Ca7CdZn16Sb16 (calcium cadmium zinc antimonide) (C2/m, #12) by HSEsol → calculated band gap 0.00 eV
DyPaO4 (dysprosium protactinium oxide) (R-3m, #166) by HSE06 (remark: 4f levels left out) → calculated band gap 4.96 eV
HfTaV2Re2 (Imm2) by r²SCAN → calculated band gap 0.00 eV
La3InS6 (lanthanum indium sulfide) (P21212, #18) by HSE06 → calculated band gap 1.83 eV
RaHfN2 (radium hafnium nitride) (Pbca, #61) by DD-RSH-CAM with r2SCAN's spin-orbit coupling → calculated band gap 2.97 eV
OsSTe (P213, #198) by HSE06 → calculated band gap 0.87 eV
Zr3Rh2CuSn3 (Imm2) by r²SCAN → calculated band gap 0.00 eV
Si2As2O7 (P-1) by HSE06 → calculated band gap 5.45 eV
GaO5ScSi (Pnma, #62) by HSE06 → calculated band gap 5.69 eV
GaAlTe2 (Cm) by QSGW → calculated band gap 2.61 eV
GdHO (Pnma) by r²SCAN → calculated band gap 3.03 eV
Hg3ZnTe4 (mercury zinc telluride) (I-42m, #121) by HSE06 → calculated band gap 0.47 eV